According to r²SCAN, Au2Ba2STeF2 (space group #99) has an electron effective mass m* of 0.33 m₀. According to PET-MAD-S 1.6 (machine-learned potential), SnGe3Pb10 (space group #160) has a formation energy per atom of 0.21 eV per atom. At the LAK level, LaNiO3 (space group Pm-3m) shows a N(E) within ~0.2 eV of E_F of 0.240 states/eV per atom. At the SevenNet-l3i5 (machine-learned potential) level, In3CuPt2La3 (space group #189) (remark: without LO-TO splitting) shows a highest-frequency Γ mode without LO–TO splitting of 134 cm⁻¹. At the r²SCAN+rVV10 level, CdGeI4 (space group #12) (at 4 GPa) shows a volume of 31.3 Å³/atom. According to EAM (force field), CuPd6Fe (space group #123) has a frequency of the lowest Γ-point optical mode (negative values denote imaginary frequencies) of 97.11 cm⁻¹. At the PET-OMat-S (machine-learned potential) level, AuMo3 (space group #223) shows a formation energy per atom of 0.16 eV per atom. According to LMBJ, ZrHfIn2F10 (space group #8) has a calculated lowest direct band-gap energy E_dir of 3.236 eV.